Simulation summary

compound; system; theory; E_vac − EF [eV]
WMo2ReSe8; 2D form; optB86b-vdW; 4.21
niobium disulfide (NbS2); 2D form; r2SCAN meta-GGA; 6.23